Simulation summary

[PET-MAD-S 1.6 (machine-learned potential)] In3GaSb2P2 in Cmm2, orthorhombic: longitudinal speed of sound in a polycrystal = 4.133 km/s, transverse speed of sound in a polycrystal = 2.252 km/s, elastic Debye temperature = 244.6 K
[PBE] ordered Hf0.25Zr0.75O2 in I-42m, tetragonal: calculated band gap = 4.14 eV
[PBE] MnZrO3 in R3c, Ga substituting for Mn, 1 in 8: net spin moment of the cell = 4.003 μB, largest spin moment on one atom = 4.341 μB
[PET-OMat-S (machine-learned potential)] Co3NiSi2 in P2_1/m, monoclinic: lowest optical phonon at the zone centre (negative if imaginary) = 136.7 cm⁻¹